Simulation summary

trigonal Cs2KNb3O9 in P3m1 by LAK (remark: doubtful: it includes the strain energy of another functional's geometry) → ΔH_mix relative to KNbO3 (R3m) and CsNbO3 (R3m) 24.28 meV per atom